DFT results

compound & case & functional & remark & log10(k/s⁻¹) from the adsorbed state at 800 °C & log10(k/s⁻¹) from the adsorbed state at 1000 °C \\
\hline
Si(110) (rest of the surface covered with H) & reaction GeH3SiH3(g) → GeH3* + SiH3* (dissociative adsorption) at two bonded surface atoms (bare Si and bare Si), simulation cell of area 1.25 nm² & transition-state theory on HSE06-D3(BJ)//r²SCAN+rVV10 & r2SCAN+rVV10 missed its lab check on barriers; a lower path may exist & 9.2 & 9.7 \\